formula; symmetry; case; functional; remark; result; measured
MgAg5; P-62m; -; r2SCAN; -; E_f -0.08 eV per atom; -
La4Fe3IrSi4; P-4m2, No. 115; -; Meep, on r2SCAN; -; "wire-grid polarizer extinction ratio at 365 nm 28.2 dB; optical transmission through the wire-grid polarizer (WGP) at 365 nm 65 %"; -
rutile (TiO2); -; -; Boltzmann equation in r2SCAN; -; average phonon linewidth-to-frequency ratio at 300 K from the Boltzmann transport equation with r2SCAN 19.40 %; -
Al4SiC4; Pnma, No. 62; -; MPB, on r2SCAN with the gap of HSE06; the shortest wavelength that was tried; lower wavelength bound of a waveguide's anomalous-dispersion regime 676 nm; -
MgCdZn2S4; Pc; -; r2SCANh; -; volume per atom 21.7 Å^3/atom; -
Hf5BSb3; P63/mcm; -; r2SCAN; -; E_f -0.68 eV per atom; -
Zr6C5; C2/m, No. 12; -; phonons alone in r2SCAN, at 300 K; -; "r2SCAN electron mean free path at 300 K, including any spin-orbit correction 11.2 nm; resistivity due to electron-phonon scattering at 300 K 20.39 μΩ-cm"; -
La3VO6; Cmc21, No. 36; -; r2SCAN+U with independent particles and r2SCAN+U's gap, at long wavelengths; -; "long-wavelength birefringence in the independent-particle approximation 0.041; long-wavelength refractive index (IPA) 2.11"; -
MgCd2Se2S; Cmc21, No. 36; -; HSE06; -; calculated bandgap energy 2.41 eV; -
VW4O12; Fmm2, No. 42; -; r2SCAN+U; the magnetic order is undecided; "site magnetic moment (max.) 1.76 μ_B; saturation magnetization 0.00 T; magnitude of the spin polarisation P at the Fermi energy 0.00 %; energetic preference for ferromagnetism over the lowest-lying alternative ordering -2 meV per magnetic atom"; -
Cu2InAlSeS3; P1, No. 1; -; MPB, on r2SCAN with the gap of HSE06; -; min. pitch of two adjacent waveguides operating at 1550 nm 1535 nm; -
CoSb2O6; P42/mnm; (110) surface; r2SCAN; -; surface energy 1.27 J/m2; -
MgZn3S4; P3m1, No. 156; -; r2SCAN; -; E_f -1.14 eV per atom; -
TiNi6Ga; P4/mmm, No. 123; (0 0 1) slab, no spin; PBEsol; -; surface energy 2.31 J/m2; -
BeAl2SiN4; Pc; -; HSE06; -; magnetic moment per atom 0.00 μB per atom; -
FePO4-II; -; -; r2SCAN+U; -; E_f -2.19 eV per atom; FePO4 (phase not stated): formation enthalpy = -1297.5 kJ/mol (298 K)
Mn6Co5Ge; Cmmm, No. 65; -; r2SCAN; -; magnetic moment per atom 2.21 μB per atom; -
Ba6Bi3O2; I4/mmm, No. 139; -; r2SCAN+rVV10, for the best-conducting or the mean polarisation; -; lowest plasmon energy for the most conductive or the average polarisation 1.01 eV; -
In3Se2; R-3m; -; G0W0@r2SCAN; -; "quasiparticle band narrowing at the Fermi energy (G₀W₀ on top of r²SCAN) -4 %; width of the occupied bands in r²SCAN-based single-shot GW 7.71 eV; Fermi-level renormalisation factor Z from single-shot GW on r²SCAN 0.732"; -
BaTe3O7; P21/c, No. 14; -; r2SCAN, without spin-orbit coupling, over all directions; -; conduction-band effective mass 2.65 mₑ; -
Ga2AlN3; Cmc21, No. 36; -; r2SCAN; -; E_f -0.98 eV per atom; -
Nb2VB6; P6/mmm; -; PBEsol; -; 300 K nanowire resistivity for a square cross section 8 nm on a side 17.4 μΩ-cm; -
Ca6Pd2Ag; P-31m, No. 162; -; r2SCAN; -; "λ⟨ω²⟩ (r2SCAN, with any SOC correction) 34 meV²; electron-phonon-coupling-weighted log-average phonon energy 7.8 meV"; -
Mg2NiTa2O8; C2/c; -; r2SCAN+U; -; "thermal-conductivity-weighted median phonon mean free path Λ50 at 300 K (Boltzmann transport, r2SCAN with Hubbard U) 39.7 nm; four-phonon scattering fraction for heat-carrying modes at 300 K from the Boltzmann transport equation with r2SCAN+U 5.0 %"; -